Calculations on AuAg7 (space group Fm-3m) with HSEsol yield an electronic DOS in a window of about ±0.4 eV centered on the Fermi energy of 0.234 states/eV per atom.

Calculations on a neutral Sc-site vacancy (site 2 of 5) in ordered YSc2.5In0.5N4 (space group R3m) (calculated in a cell of 48 atoms) with HSE06 (remark: doubtful: the moment doesn't fit the electron count, so bands are partly filled on this k-mesh) yield a calculated largest E_g near the Fermi energy of 1.057 eV, a calculated HOMO-LUMO gap of 0.000 eV, a total spin moment m_s of the cell of 2.5 μB and a highest spin magnetic moment among all atomic sites of 0.480 μB.

Calculations on the (100) surface of LuZnSn2 (space group P4/nmm) (8.5 Å film) with r2SCAN+SOC yield an electronic DOS in a window of about ±0.2 eV centered on the Fermi energy of 0.461 states/eV per atom.

Calculations on the (11-20) surface of Mg4SeTe3 (space group R3m) (11.2 Å film) with PBEsol+D3(BJ) yield an electron affinity (EA) of 3.27 eV.

Calculations on a (11-20) slab of TiVInC (space group P63mc) (t_film = 7.6 Å) with HSE06 yield a calculated band gap of 0.00 eV.

Calculations on a (010) slab of ordered Ga0.5Al0.5As0.5Sb0.5 (space group Cm) (t_film = 5.3 Å) with r2SCAN+D3(BJ) yield an electronic DOS in a window of about ±0.2 eV centered on the Fermi energy of 0.291 states/eV per atom.

Calculations on Sc3VO6 (space group R-3) with r2SCAN yield a highest spin magnetic moment among all atomic sites of 1.628 μB.

With r2SCAN, we obtain for a (100) slab of ScAlGe (space group Cmcm) (t_film = 3.9 Å) an E_surf of 1.34 J/m^2.

With HISS+SOC, we obtain for a (100) slab of ordered Mg0.5Hg0.25Zn0.25S (space group I-42m) (t_film = 8.5 Å) a calculated direct band gap of 3.028 eV.

Calculations on Zr at the Ti position in magnesium hexafluorotitanate (space group R-3) (sublattice concentration 1/4) with PBEsol yield a calculated largest E_g near the Fermi energy of 4.712 eV and a calculated HOMO-LUMO gap of 4.712 eV.

Calculations on Cl substituting for S in TiS (space group P-6m2) (1 in 27) with WC (remark: doubtful: it includes the strain energy of another functional's geometry) yield a substitutional energy of 1.40 eV.

With BEEF-vdW, we obtain for P at the S position (site 2 of 2) in ordered Cd0.5Zn0.5S0.75Se0.25 (space group Amm2) (sublattice concentration 1/12) a calculated largest E_g near the Fermi energy of 1.205 eV and a calculated HOMO-LUMO gap of 0.000 eV.

With sX-LDA, we obtain for a two-dimensional (2D) nanosheet of Ca2SCl2 (space group R-3m) (thickness 1 layer) a calculated band gap of 4.46 eV.

With HSEsol, we obtain for a (010) slab of Ba2AuSe (space group Pmmn) (t_film = 13.1 Å) (remark: doubtful: it includes the strain energy of another functional's geometry) an E_surf of 0.36 J/m^2.

With PBEsol, we obtain for Hg3STe2 (space group Imm2) an isotropic shear modulus μ (Hill approximation) of 14.38 GPa, a Young's modulus (Voigt–Reuss–Hill average) of 39.11 GPa, a Poisson's ratio (Voigt–Reuss–Hill average) of 0.360, a v_L (polycrystal) of 2.885 km/s, a transverse wave speed c_T in a polycrystalline solid of 1.350 km/s and a Debye temperature (elastic) of 143.8 K.

With r2SCAN, we obtain for the (110) surface of Ga2GeBi (space group I-42d) (10.6 Å film) a workfunction of 4.50 eV.